| compound | symmetry | system | functional | remark | result |
|---|---|---|---|---|---|
| Y2GaSi2 | No. 127 | neutral V_Y, 30-atom simulation cell | DFT (r2SCAN) | - | mean density of states in a window of roughly ±0.4 eV centred on E_F 0.364 states/eV per atom |
| Sn4Sb3Te | No. 65 | neutral V_Sn (next to 5 Sb and 1 Te), 32-atom simulation cell | HSE12s | - | mean density of states in a window of roughly ±0.4 eV centred on E_F 0.428 states/eV per atom |
| MnRu2As | No. 123 | neutral As_Ru, 32-atom simulation cell | DFT-PBEsol | - | mean density of states in a window of roughly ±0.4 eV centred on E_F 0.665 states/eV per atom; spin polarization near the Fermi level 33.79 %; net spin magnetisation per cell 29.27 Bohr magnetons; maximum local spin moment 3.271 Bohr magnetons |
| FeIrO4 | No. 109 | - | hybrid DFT (HSE06) | - | mean density of states in a window of roughly ±0.4 eV centred on E_F 0.014 states/eV per atom; maximum local spin moment 1.809 Bohr magnetons |
| NbPtCu4 | No. 216 | - | rSCAN | doubtful: the average over energy may be far from the value at the Fermi level itself, and can even change the other way | mean density of states in a window of roughly ±0.4 eV centred on E_F 0.466 states/eV per atom |
| LaThPt4Si4 | No. 12 | - | MS-PBEl | - | mean density of states in a window of roughly ±0.4 eV centred on E_F 0.549 states/eV per atom |
| Cu4Al3 | R-3 | - | DFT-PBEsol | - | mean density of states in a window of roughly ±0.4 eV centred on E_F 0.195 states/eV per atom; Voigt–Reuss–Hill shear modulus 38.14 GPa; E_Hill 104.8 GPa; elastic stiffness coefficient c11 247.6 GPa; elastic stiffness coefficient c12 98.63 GPa; elastic stiffness coefficient c13 67.29 GPa |
| In8Al8S15I | No. 8 | - | optB86b-vdW | - | mean density of states in a window of roughly ±0.4 eV centred on E_F 0.057 states/eV per atom |
| D022 TaPd3 | I4/mmm | Ca substituting for Pd (site 2 of 2), 1 in 27 | HISS | - | mean density of states in a window of roughly ±0.4 eV centred on E_F 0.297 states/eV per atom |
| MgRuAs | No. 62 | neutral V_As, 24-atom simulation cell | hybrid DFT (HSE06) | - | mean density of states in a window of roughly ±0.4 eV centred on E_F 0.344 states/eV per atom |
| V13Mo3 | No. 38 | - | r2SCAN+rVV10 | - | mean density of states in a window of roughly ±0.4 eV centred on E_F 1.308 states/eV per atom |
| Ag2HgGeS2Te2 | Fmm2 | - | DFT (r2SCAN) | - | mean density of states in a window of roughly ±0.4 eV centred on E_F 0.095 states/eV per atom |